Simulation summary

When the band of the bend of NH bonded to three Hf (mixed with the twist of NH2 bonded to two Hf; bend of OH bonded to three Hf; the lower in wavenumber of 2 such; 2 modes per cell) at the reacting site after the step N-H* + HfCl4 → N-HfCl3* + HCl on aminated monoclinic HfO2(001), with 3.8 bridging NH2 and 3.8 bridging OH per nm² (1.1 nm² cell) is calculated with rev-vdW-DF2 (remark: not checked against measurements; the product may have lower forms), the infrared intensity (per cell, field normal to the surface) is 25 km/mol.
When a Zn atom (bonded to 5 O; 2.47 Å from the defect) at interstitial H (charge +1; as a hydroxyl; nearest metals Zn at 2.5 Å, Zn at 2.5 Å, Zn at 2.5 Å, Zn at 2.6 Å and Zn at 2.8 Å) in amorphous In-Ga-Zn oxide (In:Ga:Zn = 5:1:6) is calculated with LAK on r2SCAN geometries (remark: such values missed their lab check; a learned potential made the glass; includes a lasting rearrangement of the glass), the quadrupole coupling C_Q of ⁶⁷Zn is 17.5 MHz.
When Se on O's site in α-Al2O3 in R-3c (charge +1, spin 1/2, about C2 symmetry, nucleus: Al with 5 O at 1.75 to 2.11 Å and 1 Se at 2.18 Å, 2.18 Å from the atom with the most spin, mean of 2 alike) is calculated with DD-PBE0 on HSE06 geometries (remark: this charge is never the stable one), the quadrupole coupling eQVzz/h of ²⁷Al is -12.9 MHz and the net spin on the atom (in its Voronoi cell) is -0.002 electrons.
We ran r2SCAN molecular dynamics on a struck S lattice atom in tungsten disulphide (WS2) (2H polytype, bonded to 3 W, 150-atom cell at 0 K, at r2SCAN+rVV10's lattice, kicked along [-1 0.04 0.96 0.42], 4° from pointing at a bonded neighbour, on a line that passes 0.2 Å from the W atom 2.4 Å ahead, one trajectory after a recoil of 17.2 eV) and found that its time of the highest potential energy is 11.9 fs, its distance of the struck atom from its site (at the highest potential energy) is 0.88 Å, its closest S-S approach in the cell is 1.77 Å, its closest S-W approach in the cell is 1.58 Å and its closest W-W approach in the cell is 2.53 Å.